monoclinic ZnAl$_{6}$SnN$_{8}$ (Pm), O on the N site (site 4 of 6), 1 in 16 by DFT (PBE) -> total spin moment m$_{s}$ of the cell 0.923 μ_B, largest local spin magnetic moment μ$_{spin}$ 0.239 μ_B
monoclinic MgZn$_{5}$O$_{6}$ (Cm), Ag on the Zn site (site 5 of 5), 1 in 15 by r2SCAN meta-GGA -> total spin moment m$_{s}$ of the cell 1 μ_B, largest local spin magnetic moment μ$_{spin}$ 0.264 μ_B
orthorhombic RuSe$_{2}$ (ruthenium diselenide) (Pnnm), I on the Se site, 6.25% I by mBJ (remark: doubtful: the moment doesn't fit the electron count, so bands are partly filled on this k-mesh) -> total spin moment m$_{s}$ of the cell 0.853 μ_B, largest local spin magnetic moment μ$_{spin}$ 0.288 μ_B
hexagonal lanthanum chloride, neutral La vacancy, 24-atom cell by r2SCAN meta-GGA -> total spin moment m$_{s}$ of the cell 3 μ_B, largest local spin magnetic moment μ$_{spin}$ 0.326 μ_B
cubic perovskite CsCdF3 (Pm-3m), O substituting for F, 4.17% O by DFT (PBE) -> total spin moment m$_{s}$ of the cell 1 μ_B, largest local spin magnetic moment μ$_{spin}$ 0.915 μ_B
TiZrS4 (P3m1), neutral S vacancy (site 3 of 4), 24-atom cell by DFT-LDA (remark: doubtful: the moment doesn't fit the electron count, so bands are partly filled on this k-mesh) -> total spin moment m$_{s}$ of the cell 1.714 μ_B, largest local spin magnetic moment μ$_{spin}$ 0.365 μ_B
LaZnPO (Pmmn), neutral P vacancy, under +0.5% of biaxial strain in the (100) plane (on the ordered crystal's own axes), 32-atom cell by DFT (PBE) (remark: doubtful) -> total spin moment m$_{s}$ of the cell 0.406 μ_B, largest local spin magnetic moment μ$_{spin}$ 0.039 μ_B
hexagonal ordered Sr$_{3}$Al$_{0.5}$Ga$_{0.5}$N$_{3}$ (P$\bar{6}$), neutral N vacancy (next to 1 Ga), 28-atom cell by r2SCAN meta-GGA (remark: doubtful: the moment doesn't fit the electron count, so bands are partly filled on this k-mesh) -> total spin moment m$_{s}$ of the cell 0.778 μ_B, largest local spin magnetic moment μ$_{spin}$ 0.028 μ_B
rhombohedral ordered MgSn$_{0.5}$Ge$_{0.5}$O$_{3}$ (R3), Bi on the Sn site, 1 in 4 by DFT (PBE) -> total spin moment m$_{s}$ of the cell 1 μ_B, largest local spin magnetic moment μ$_{spin}$ 0.165 μ_B
Mg5ZnO6 (P2/m), Cu substituting for Zn, 1 in 4 by DFT (PBE) -> total spin moment m$_{s}$ of the cell 1 μ_B, largest local spin magnetic moment μ$_{spin}$ 0.595 μ_B
trigonal MgGe$_{2}$Br$_{6}$ (P$\bar{3}$m1), neutral Br vacancy (site 2 of 3), 36-atom cell by DFT-LDA (remark: doubtful: the moment doesn't fit the electron count, so bands are partly filled on this k-mesh) -> total spin moment m$_{s}$ of the cell 0.778 μ_B, largest local spin magnetic moment μ$_{spin}$ 0.214 μ_B
orthorhombic CsGeBrI$_{2}$ (Pmm2), Se on the I site (site 1 of 3), 25% Se by PBE+D3 (remark: doubtful) -> total spin moment m$_{s}$ of the cell 0.026 μ_B, largest local spin magnetic moment μ$_{spin}$ 0.006 μ_B
trigonal GeBiSb$_{3}$Se$_{7}$ (P3m1), neutral Se antisite on the Sb site (site 3 of 3), 36-atom cell by r2SCAN meta-GGA (remark: doubtful: the moment doesn't fit the electron count, so bands are partly filled on this k-mesh) -> total spin moment m$_{s}$ of the cell 0.740 μ_B, largest local spin magnetic moment μ$_{spin}$ 0.041 μ_B
hexagonal Fe$_{2}$Se$_{3}$O$_{9}$ (P6$_{3}$/m), neutral Fe antisite on the Se site, 28-atom cell by DFT (PBEsol) (remark: not the ground state) -> total spin moment m$_{s}$ of the cell 22 μ_B, largest local spin magnetic moment μ$_{spin}$ 3.920 μ_B
wurtzite H$_{4}$NF, C on the N site, 1 in 6 by RPBE -> total spin moment m$_{s}$ of the cell 1 μ_B, largest local spin magnetic moment μ$_{spin}$ 0.277 μ_B
hexagonal ordered Ge$_{1.5}$Si$_{1.5}$N$_{4}$ (P$\bar{6}$), neutral Si antisite on the N site (next to 3 Si), 28-atom cell by DFT (PBEsol) (remark: doubtful) -> total spin moment m$_{s}$ of the cell 0.500 μ_B, largest local spin magnetic moment μ$_{spin}$ 0.097 μ_B
rhombohedral CdZn$_{2}$S$_{3}$ (R3), neutral Cd vacancy (site 1 of 2), 24-atom cell by DFT (PBE) (remark: doubtful: the moment doesn't fit the electron count, so bands are partly filled on this k-mesh) -> total spin moment m$_{s}$ of the cell 1.486 μ_B, largest local spin magnetic moment μ$_{spin}$ 0.168 μ_B
MgZnTe2 (R3m), Ga substituting for Zn (site 1 of 2), 1 in 8 by DFT (PBEsol) (remark: doubtful: the moment doesn't fit the electron count, so bands are partly filled on this k-mesh) -> total spin moment m$_{s}$ of the cell 0.650 μ_B, largest local spin magnetic moment μ$_{spin}$ 0.140 μ_B
KNaSe (F-43m), P substituting for Se, 1 in 8 by DFT (PBE) -> total spin moment m$_{s}$ of the cell 1 μ_B, largest local spin magnetic moment μ$_{spin}$ 0.877 μ_B
Ga$_{3}$Te$_{2}$Se, Sb on the Te site (site 4 of 4) in a sheet, 1 in 12 by HSE06 hybrid DFT (remark: doubtful) -> total spin moment m$_{s}$ of the cell 1 μ_B
monoclinic ordered MoTe$_{0.75}$S$_{1.25}$ (Cm), Sc on the Mo site (next to 4 S and 2 Te), 12.5% Sc by PBE+D3(BJ) (remark: doubtful) -> total spin moment m$_{s}$ of the cell 0.189 μ_B, largest local spin magnetic moment μ$_{spin}$ 0.040 μ_B
Co3Sn2S2 (R-3m), Br substituting for S, 1 in 8 by DFT (PBEsol) -> total spin moment m$_{s}$ of the cell 5 μ_B, largest local spin magnetic moment μ$_{spin}$ 0.558 μ_B
orthorhombic K$_{3}$AuGe$_{4}$ (Pmmn), neutral Au antisite on the Ge site (site 2 of 2), 32-atom cell by DFT (PBEsol) -> total spin moment m$_{s}$ of the cell 1.001 μ_B, largest local spin magnetic moment μ$_{spin}$ 0.101 μ_B
Pb2CdI6 (P3m1), Ga substituting for Pb (site 1 of 2), 1 in 8 by rev-vdW-DF2 (remark: doubtful: the moment doesn't fit the electron count, so bands are partly filled on this k-mesh) -> total spin moment m$_{s}$ of the cell 0.784 μ_B, largest local spin magnetic moment μ$_{spin}$ 0.211 μ_B